Calculated properties

orthorhombic Mo2C (Pbcn), vacancy-assisted magnesium migration, substituting for Mo, with an Mo vacancy partner, cell setting a < c < b, rich conditions bounded by the elemental phases or by spontaneous vacancy formation, other compounds neglected by r²SCAN (remark: this method missed its lab check; diffusion in real samples may be far faster) => Ea for diffusion, equilibrium cv, Mo-rich 5.09 eV, Ea for diffusion, equilibrium cv, C-rich 4.84 eV
tetragonal Ti2CN (I41/amd), vacancy-assisted platinum migration, ordered compound, not a random alloy, X_Ti–V_Ti pair (X = migrating atom) by PBEsol on r²SCAN geometries (remark: the same calculation in r2SCAN missed its lab check; diffusion in real samples may be far faster) => Ea for diffusion, equilibrium cv, vs. bulk Ti 9.46 eV